Simulation summary

With DFT-HSE06, we obtain for Ac₂FeN₃ (Immm) a computed lowest direct bandgap of 1.00 eV and a bandgap calculated with spin–orbit coupling (SOC) of 0.68 eV. Calculations on Ba2In3Sn (Cm) with DFT-r2SCAN yield an average net Bader charge per Ba atom of 1.18 e, an average net Bader charge per In atom of -0.49 e and an average net Bader charge per Sn atom of -0.89 e. Calculations on CuAuAl (C2/m) with DFT-r2SCAN yield an unscreened Drude ħω_p of 6.97 eV, a minimum unscreened plasma energy over polarizations of 6.34 eV, a ħω of the lowest plasmon of 12.36 eV, a localized surface plasmon resonance quality factor −ε_1/ε_2 at 633 nm of 1.2, an absorptance averaged over the solar spectrum in the opaque limit of 26 % and a visible transmittance T_vis at a film thickness of 10 nm of 34 %. Calculations on Ni₃PdAl₄ (P4/mmm) with DFT-r2SCAN yield an ε_2^inter(3 eV) of 14 and an ε_2^inter(5 eV) of 7.9.